Calculated properties

[rev-vdW-DF2] the reaction SiHCH3* → CH3* + SiH* on Si-terminated tetragonal MoSi2(112) (remark: this method missed its lab check): activation energy (Ea) relative to the adsorbed reactant state = 1.03 eV
[r²SCAN+rVV10] α-cristobalite SiO2(101) with 4.9 single silanols per nm², C atom (in C6H14O3V; bonded to H, O and 2 C; one of 2 alike) of the adsorbed product of the step O-H* + VO(OiPr)3 → O-VO(OiPr)2* + iPrOH, coverage 0.61 per nm² (remark: the product may have lower forms): d(C–H) = 1.09 Å, d(C–O) = 1.45 Å, C–C bond length = 1.51 Å, height above the topmost non-hydrogen atom of the adsorbate-free surface = 2.3 Å
[r²SCAN on r²SCAN+rVV10 geometries] bare (110) face of RuAl, Cl atom (in Cl2Sn; bonded to Sn, and to Ru of the surface) of reacted SnCl4 (split into Cl2Sn (on Ru) and 2 × Cl (on Al and Ru)), coverage 1.00 per nm² (remark: other products may be lower): ground-state q_Bader(Cl) = -0.56 e, net Bader charge of the core-ionized chlorine atom, core-hole charge included = -0.03 e, adsorbate Bader electron gain in the core-hole state (overstates charge transfer) = 0.67
[GGA-PBEsol] hydroxylated α-Al2O3(0001), with 15.3 bridging OH per nm², band of the O-H stretch of OH bonded to two Al (the higher in wavenumber of 2 such; 2 modes per cell) at the reacting site before the step O-H* + Hf(MeCp)2Me(OMe) → O-Hf(MeCp)2(OMe)* + CH4, 1.4 nm² cell (remark: not checked against measurements): infrared intensity I⊥ (per cell, field perpendicular to the surface plane) = 23 km/mol
[rev-vdW-DF2] TaSi₂(101̄2) slab with one Sb atom substituted at the Ta site 1.2 Å below its Si-terminated surface, Sb relaxes off the site (remark: this method missed its lab check on pure metals): energy change on replacing one tantalum atom with antimony drawn from gaseous SbH₃ less 3/2 H₂, the removed atom going to solid tantalum = 0.18 eV
[ωB97M-V//ωB97X-D3(BJ)] gas-phase dissociation SiMeCl2⁻ → SiMeCl + Cl⁻ (remark: not checked against measurements): fragmentation energy at 0 K = 1.95 eV
[PBEsol on r²SCAN+rVV10 geometries] unsupported 6-cation-layer HfO₂ (010) slab cleaved from the monoclinic P21/c phase, with 2 NH3 taken up on each face per 26 Å² cell (remark: not checked against measurements): E_surf (mean of both faces, relative to the crystal and free NH3 at 0 K) = 0.61 J/m^2, formation energy relative to monoclinic P21/c bulk and gas-phase NH₃ at 0 K = 166.5 meV per cation, binding energy per adsorbed NH₃ relative to the pristine film (negative for favorable binding) = -0.716 eV
[scalar-relativistic Hartree-Fock] isolated neutral Ar–Zr atom pair, lowest electronic state found, head-on collision, by centre-of-mass energy (remark: not checked against measurements): minimum approach distance at an energy of 1000 eV = 0.551 Å, minimum approach distance at an energy of 3000 eV = 0.3765 Å